formula & space group & method & remark & result \\
\hline
LaScO3/CaSnO3 on LaScO3(001) & - & a dielectric-dependent hybrid with spin–orbit coupling & - & barrier height for holes going from LaScO$_3$ to CaSnO$_3$ 0.688 eV; computed E$_g$(LaScO$_3$) 6.17 eV; computed E$_g$(CaSnO$_3$) 4.53 eV \\
β-Al0.25Ga1.75O3/β-Al1.25Ga0.75O3 on β-AlGaO3(010) & - & a dielectric-dependent hybrid with spin–orbit coupling & - & barrier height for electrons going from β-Al$_{0.25}$Ga$_{1.75}$O$_3$ to β-Al$_{1.25}$Ga$_{0.75}$O$_3$ 1.10 eV; computed E$_g$(β-Al$_{0.25}$Ga$_{1.75}$O$_3$) 5.47 eV; computed E$_g$(β-Al$_{1.25}$Ga$_{0.75}$O$_3$) 6.67 eV \\
SrLa5Ga5HfO18 & P3 & r2SCAN & - & magnetic moment per atom 0.0 Bohr magnetons per atom \\
ZnGeN$_2$(100) [Pna2$_1$]/HfO$_2$(10$\bar{1}$) [P2$_1$/c] & - & r²SCAN+rVV10 & - & separation work 2.16 J m-2; shortest interatomic distance across the interface 1.77 Å; interface dipole (ID) -0.0656 eV \\
IrPd in contact with a-HfO$_2$ & - & r²SCAN with HSE06 band edges & a learned potential made the glass; doubtful & Φ$_{Bp}$ 3.13 eV \\
Ni$_2$TaAl & Fm$\bar{3}$m & r2SCAN & - & magnetic moment per atom 0.0 Bohr magnetons per atom \\
double-layer BiOI & - & r²SCAN+rVV10 & - & interfacial work of separation 0.274 J m-2; tangential interface stiffness (K$_t$) 14.6 GPa/nm; z$_{min}$(upper-layer nuclei) − z$_{max}$(lower-layer nuclei) 3.13 Å \\
Ag(111) [Fm$\bar{3}$m]/V$_6$C$_5$(0001) [P3$_1$12] & - & r²SCAN+rVV10 & - & separation work 2.93 J m-2; shortest interatomic distance across the interface 2.21 Å; contact potential difference Φ(Ag) − Φ(V$_6$C$_5$) -1.02 eV \\
Pa$_2$Si & P6$_2$22 & r2SCAN & - & misfit strain for the best symmetry-preserving match to ZnO(0001) 0.30 %; minimum coincidence cell area A$_{min}$ on ZnO(0001) for misfit up to 2% 27 Å²; in-plane strain for the best simple symmetry-conserving match to (0001)-oriented ZnO 0.30 %; misfit strain for the best simple lattice match to ZnO(0001) 0.30 % \\
FeCo(110) [Pm$\bar{3}$m]/CaH$_2$(011) [Pnma] interface & - & r²SCAN+rVV10 with HSE06 band edges & this method failed a lab check: a barrier's change between two metals on one substrate & Φ$_{Bn}$ 1.08 eV; Φ$_{Bp}$ 3.05 eV \\
Zr$_5$Ge$_3$(10$\bar{1}$0) [P6$_3$/mcm]/LiBr(100) [Fm$\bar{3}$m] interface & - & r²SCAN+rVV10 with HSE06 band edges & this method failed a lab check: a barrier's change between two metals on one substrate & Φ$_{Bn}$ 1.42 eV; Φ$_{Bp}$ 4.71 eV \\
a-Mg$_2$Y$_2$O$_5$/GaN stack & - & dielectric-dependent PBE0 & a learned potential made the glass & computed energy gap of the insulator 5.67 eV \\